1.4×10²¹ cm⁻³ Si-doped InAlP2 (P-4m2 host, Al-site dopant fraction 12.5%), neutral dopants arranged periodically in an ordered alloy, fixed undoped r2SCAN cell, without spin-orbit interaction
functional: DFT-r2SCAN
remark: not checked against measurements
shift of the valence band maximum on doping, referenced to the host atomic cores: -0.053 eV
Bloch spectral weight of the VB edge: 99 %
Si character of the VBM: 0.7 %
ΔEC on doping (host-core aligned): -0.092 eV
spectral weight retained by the conduction band edge: 97 %
atom-projected weight of Si at the conduction band edge EC: 5.4 %

α-Al2O3 in R-3c, #167, hydrogen–zinc complex (H(i)–Zn(Al)), charge -1, spin 1/2, about C3 symmetry, nucleus: O with 4 Al at 1.88 to 1.99 Å and 1 H at 2.04 Å, 2.04 Å from the atom with the most spin, mean of 3 alike
functional: DD-PBE0 on HSE06 geometries
remark: this charge is never the stable one
¹⁷O A_iso: -38.7 MHz
¹⁷O anisotropic hfi parameter (A∥ − a)/2: -9.15 MHz
¹⁷O CQ: 2.28 MHz
site spin magnetisation (Voronoi-cell integration): 0.049 electrons

oxygen-doped 2H-MoSe2 (P63/mmc) at a doping concentration of 2.0×10²¹ cm⁻³ (6.25% of Se sites), bulk layered structure, periodically repeated neutral impurities, r2SCAN+rVV10 lattice of the pure host, spin-orbit coupling not included
functional: LAK on r²SCAN+rVV10 geometries
remark: not checked against measurements
M_rms·V_cell for dopant scattering of electrons (q = 1.10 Å⁻¹, states 0.03 eV from Ec): 24 eV Å³

amorphous oxide with a metal composition of In:Ga:Zn = 2:3:1, Ga atom (neighbours O at 1.82, 1.91 and 1.92 Å; H at 1.61 Å; nearest metal Ga at 2.87 Å; 1.62 Å from the defect) at an O vacancy holding one H (charge +1; as H on metal; the missing O was bonded to 2 Ga and 1 Zn; nearest metals Ga at 1.7 Å, Ga at 1.7 Å, Zn at 2.6 Å, Ga at 3.5 Å and Zn at 3.5 Å)
functional: LAK on r²SCAN geometries
remark: such values missed their lab check; a learned potential made the glass; includes a lasting rearrangement of the glass
⁷¹Ga quadrupole coupling C_Q (eQV_zz/h): -16.6 MHz
asymmetry parameter η of the electric field gradient tensor: 0.82

AlN, magnesium–hafnium complex (Mg(Al)–Hf(Al)), charge -1, spin 1/2, about Cs symmetry, nucleus: Al with 4 N at 1.87 to 1.90 Å, 5.27 Å from the atom with the most spin
functional: r²SCAN on HSE06 geometries
remark: rough, as it's sensitive to the k-mesh; the isotropic part lacks core polarization
a_iso(²⁷Al): 22.4 MHz
b(²⁷Al) = (A∥ − A_iso)/2: 1.06 MHz

V_O near the SiO2/Si0.5Ge0.5(001) interface, Si0.5Ge0.5 strained to Si, 2-coordinated site (all Si) in amorphous SiO2, 0.4 Å away from interface 1
functional: DFT-r2SCAN
remark: one site in one model; one charge is only metastable; the same calculation in HSE06 missed its lab check
trap energy ET − EV for the +2/+1 transition, with respect to the Si0.5Ge0.5 valence band: -0.36 eV
trap energy ET − EV for the +2/0 transition, with respect to the Si0.5Ge0.5 valence band: -1.74 eV
trap energy ET − EV for the +1/0 transition, with respect to the Si0.5Ge0.5 valence band: -3.12 eV

atomic I adsorbed on Al-terminated θ-CuAl2(001) precovered with 3.4 CH3CH(CH2)CH3 per nm², 1.46 nm² cell
functional: rev-vdW-DF2
remark: this method missed its lab check on clean surfaces; the surface itself rearranges
E_ads (negative if bound): -2.87 eV
adsorption energy difference from the bare surface (positive if weaker): -0.03 eV

amorphous gallium zinc oxide with an atomic Ga:Zn ratio of 1:2, H atom (of a hydroxyl; nearest O at 0.971 and 1.97 Å; its O has Zn at 1.93 Å (which has 4 O), Zn at 1.97 Å (3 O)) at interstitial H (charge -1; as a hydroxyl; nearest metals Zn at 2.4 Å, Zn at 2.5 Å, Zn at 2.6 Å, Zn at 2.6 Å and Ga at 3.2 Å)
functional: HSE06 on r²SCAN geometries
remark: such values missed their lab check, which had only other elements; a learned potential made the glass; metals trap two of the electrons, and in HSE06 such forms are almost never as stable as charge +1; includes a lasting rearrangement of the glass
²H NMR quadrupolar coupling parameter C_Q: 0.277 MHz
asymmetry parameter η of the electric field gradient tensor: 0.03

reaction Al(hfac)I2* → Al(hfac)I* + I* on Al/Cu-terminated η2-CuAl(001) (axes b < c < a), hfac: hexafluoroacetylacetonate
functional: rev-vdW-DF2
transition-state Al–I bond length for the bond being broken: 2.67 Å
imaginary frequency of the transition state (magnitude, rigid slab): 20 1/cm
net QTAIM charge on the adsorbate in the transition state: -1.89 e
zero-point vibrational energy correction to the forward reaction barrier: 0.00 eV

4H-SiC in P63mc, vanadium (V, which isn't a vacancy) on Si's site next to a vacancy of C, 4H polytype, charge -2, spin 1/2, on the hexagonal site of C and the quasi-cubic site of Si, about Cs symmetry, nucleus: Si with 3 C at 1.92 to 1.96 Å and 1 V at 2.58 Å, 2.58 Å from the atom with the most spin, mean of 2 alike
functional: PBEsol on HSE06 geometries
site spin magnetisation (Voronoi-cell integration): -0.015 electrons

Si(001)-(2×1) with all other surface sites capped by H, reaction PH2C(CH3)3(g) → PH2* + C(CH3)3* (dissociative adsorption) at neighbouring atoms of two dimers in one row (bare Si and bare Si), 2.36 nm² surface cell
functional: rev-vdW-DF2//r²SCAN+rVV10
remark: not checked against measurements
reactant adsorption energy (negative if bound): -1.61 eV
reaction energy from separated reactants to product: -2.74 eV

InAs, hydrogen-for-arsenic substitution (H(As)), charge q = 0, off-site relaxation of H, quasi-interstitial beside the vacant site
functional: r²SCAN + T-matrix and Boltzmann transport
remark: this method missed its lab check; the host's gap nearly or wholly closes in this functional
n_defect for a 10% reduction in κL at 300 K: 3.4e+18 cm^-3
n_defect for a 50% reduction in κL at 300 K: 5.6e+19 cm^-3

an extra He atom in amorphous Ti42Si8N50, in one cell, at the most stable site, with nearby atoms Ti 2.34, N 2.48, N 2.56, N 2.57, Ti 2.57, N 2.69 Å away
functional: DFT-r2SCAN
remark: a learned potential made the glass
wavenumber of the lowest of three localised helium modes in a rigid host: 262 1/cm
second-highest of the three vibrational frequencies of He in the frozen host: 348 1/cm
highest of the three normal-mode frequencies of helium in a rigid host: 370 1/cm

amorphous oxide with a metal composition of In:Ga:Zn = 2:1:2, Ga atom (bonded to 4 O; 3.39 Å from the defect) at an O vacancy holding one H (charge +1; as H on metal; the missing O was bonded to 2 Ga and 1 Zn; nearest metals Ga at 1.7 Å, Zn at 2.1 Å, Ga at 2.8 Å, Zn at 2.9 Å and In at 3.4 Å)
functional: LAK on r²SCAN geometries
remark: such values missed their lab check; a learned potential made the glass; includes a lasting rearrangement of the glass
⁷¹Ga quadrupole coupling C_Q (eQV_zz/h): -16.4 MHz

As_Ga centre near the interface of HfO2-capped GaAs(110), 7.1 Å deep in GaAs at the lower interface 2, GaAs(110)/HfO2, 4 As neighbours
functional: DFT-r2SCAN
remark: one site in one model; the same calculation in HSE06 missed its lab check
trap energy ET − EV for the +2/+1 transition, with respect to the GaAs valence band: 0.11 eV
trap energy ET − EV for the +1/0 transition, with respect to the GaAs valence band: 0.50 eV

amorphous oxide with a metal composition of In:Ga:Zn = 5:1:3, In atom (bonded to 5 O; 3.89 Å from the defect) at an O vacancy with one H 2.5 Å away (charge -1; as H on metal; the missing O was bonded to 3 In and 1 Zn; the metals nearest to the vacant site are In at 1.6 Å, In at 1.8 Å, Zn at 2.7 Å, In at 2.7 Å and In at 3.3 Å)
functional: DFT-r2SCAN
remark: such values missed their lab check, which had only other elements; a learned potential made the glass; metals trap two of the electrons, and in HSE06 such forms are almost never as stable as charge +1
indium-115 quadrupolar coupling C_Q: -132 MHz
asymmetry parameter η of the electric field gradient tensor: 0.67

loss of one H from BH2OC(CF3)(CHC(CF3)(O))* to form BHOC(CF3)(CHC(CF3)(O))* and H* on iridium (100)
functional: harmonic transition-state theory on RPBE//rev-vdW-DF2
log10 of the reverse rate coefficient in s⁻¹ per surface site at 300 °C, for unit coverages of the reacting species: -0.5
log10 of the reactive sticking probability at 300 °C: -9.0

initially adsorbate-free CoSi2(111) with an outermost Si-Co-Si trilayer, bearing 3.6 adsorbed S atoms per nm², reaction H2S(g) → S(surface) + H2(g), 1.10 nm² surface cell
functional: r²SCAN+rVV10
remark: not checked against measurements; a rebuilt layer, which a real surface needn't reach
mean differential reaction energy over the range from zero to this coverage: -1.29 eV

rearrangement of Hf(NH)Cl2* into Hf(HCl)NCl* on the Hf/N termination of HfN(100)
functional: harmonic transition-state theory on RPBE//rev-vdW-DF2
log10(k1/s⁻¹), forward step, T = 200 °C: -15.8
log10(k1/s⁻¹), forward step, T = 300 °C: -10.6
log10(k1/s⁻¹), forward step, T = 400 °C: -7.0
300 °C reverse rate constant, log10(k/s⁻¹): 11.1

adsorbate-free GaAs(001) with the c(4×4)α structure, reaction In(CH3)3(g) → In(CH3)2* + CH3* (dissociative adsorption; In(CH3)2 goes to the As atom and CH3 to the Ga atom) at the two atoms of one dimer (bare Ga and bare As), middle dimer in its block, cell area 1.28 nm²
functional: RPBE//r²SCAN+rVV10
remark: not checked against measurements
reactant adsorption energy (negative if bound): 0.14 eV

Mn at the Sc site of the Σ3 (112) symmetric tilt grain boundary about [1-10] in L1₂ Al3Sc, 0.61 solute atoms/nm²
functional: r²SCAN + Landauer transport
remark: this method missed its lab check on pure metals' clean boundaries; what a magnetic solute adds depends strongly on the functional; may not be converged
segregation-induced change in GB specific resistance: 0.070 fΩ m²
area-normalized resistance: 1.85 fΩ m²
electron reflection coefficient R (mean): 51.0 %
areal Landauer conductance: 0.2755 ×10¹⁵ S/m²

amorphous In-Zn oxide (In:Zn = 5:1), O atom (neighbours In at 2.12 Å (which has 5 O), In at 2.18 Å (5 O), In at 2.18 Å (6 O), In at 2.24 Å (6 O)), defect-free, quenched sample 5, 1 eV broadening, energy scale calibrated to ZnO's measured peak
functional: LAK with a full core hole on r²SCAN geometries
remark: not checked against measurements; a learned potential made the glass
O K-edge XAS peak cross-section (1st of 2 peaks): 1.07 Mb
O K-edge absorption cross section at the 2nd of 2 peaks: 0.75 Mb

a bilayer of MoSSe (Se-Mo-S from the bottom) on MoSSe (S-Mo-Se from the bottom) sliding from AbA BcB to AbA CaC stacking, at +4% biaxial strain, sites lettered from the bottom, anions in capitals
functional: optB86b-vdW
remark: not checked against measurements; sensitive to the choice of valence shells
energy per unit length of a shear soliton (FK model): 0.836 eV/nm
line energy of a tensile domain wall in the Frenkel-Kontorova model: 1.353 eV/nm
tensile domain wall width (Frenkel-Kontorova model): 5.47 nm

La-doped ferroelectric HfO2 (Pca21, 12.5% cation substitution, 3.12% of O sites vacant for charge compensation) with dopants filling adjacent (001) cation planes one after another, relaxed lattice, Hf28La4O62 simulation cell
functional: r²SCAN+rVV10
remark: not checked against measurements; the polar phase is strongly distorted
computed E_gap (counting any defect levels): 4.19 eV